Calculated properties

optB88-vdW//rev-vdW-DF2 gives the reaction CHOH* → HCO* + H* on Si-terminated NiSi2(111) (remark: not checked against measurements) a ΔE of reaction with adsorbates at infinite separation of -0.59 eV.